{"formula": "BaLa9As8SeS", "sg": "R3m", "xc": "r2SCAN+rVV10", "net magnetization [Bohr magnetons per atom]": 0.00}
{"formula": "Hf3SbN3", "sg": "C2/m", "xc": "r2SCAN", "formation energy per atom [eV per atom]": -1.55}
{"formula": "InGa5Se4S2", "sg": "Cm", "xc": "the study of doping limits (r2SCAN+rVV10, against HSE06's band edges)", "p-type pinning level E_pin − E_VBM [eV]": -0.44, "EC − EF at the n-type doping limit [eV]": 0.03, "larger of the n-type and p-type doping limits [eV]": 0.03}
{"formula": "ZnCl2", "sg": "P42/mnm", "xc": "an optimally tuned hybrid (PBE-based)", "tuned short-range Fock exchange fraction α [%]": 41.3, "second central moment of the Wannier function used in the tuning procedure [Å²]": 1.27}
{"formula": "Sr5Bi2SnO12", "sg": "P21/c", "xc": "r2SCAN", "atomic volume [Å^3/atom]": 14.8}
{"formula": "KNa3Li2Sb2", "sg": "R-3m", "xc": "r2SCAN+rVV10", "mass density [g cm⁻³]": 3.16, "energy relative to the most stable decomposition products [meV/atom]": 39, "cohesive energy of the solid [eV per atom]": 2.25}
{"formula": "Cs5Ge3", "sg": "Amm2", "xc": "r2SCAN", "atomic volume [Å^3/atom]": 62.0}
{"formula": "Pt3Ag5Ga", "sg": "P-3m1", "xc": "r2SCAN", "shear elastic modulus [GPa]": 40, "Young's modulus of elasticity [GPa]": 110}
{"formula": "IrCuBe4", "sg": "F-43m", "xc": "r2SCAN", "theoretical energy band gap [eV]": 0.00}
{"formula": "(01-12)-oriented GaAlF6 surface", "sg": "R-3", "xc": "r2SCAN", "surface energy γ [J m-2]": 0.96}
{"formula": "(001)-oriented Ba16HgPt7O24 surface", "sg": "Cmmm", "xc": "r2SCAN", "surface energy γ [J m-2]": 0.53}
{"formula": "(110)-oriented Na2TeO4 surface", "sg": "Pbam", "xc": "r2SCAN", "surface energy γ [J m-2]": 0.66}
{"formula": "Ti2Si", "sg": "I4/mcm", "xc": "PBEsol", "mass density [g cm⁻³]": 4.53, "energy relative to the most stable decomposition products [meV/atom]": 8, "total density of states (TDOS) at EF [per eV per atom]": 0.47}
{"formula": "LiAl2O2N", "sg": "Pmc21", "xc": "r2SCAN+rVV10", "net magnetization [Bohr magnetons per atom]": 0.00}
{"formula": "Gd2Ge2O7", "sg": "P41212", "xc": "BEEF-vdW, with faces that a learned potential relaxed and DFT didn't", "E_f (5 nm NP, from slabs relaxed by MLIP, not DFT) [eV per atom]": -2.407}
{"formula": "LiPt3", "sg": "Pm-3m", "xc": "r2SCAN", "surface energy weighted by Wulff facet area fractions [J m-2]": 1.70, "dominant facet family's share of the equilibrium crystal shape (ECS) area [%]": 52, "flatness of the crystal's equilibrium form": 1, "equilibrium crystal shape (ECS) elongation": 1, "sphericity of the Wulff shape": 0.94, "formation energy ΔEf for a 5 nm crystallite [eV per atom]": -0.261}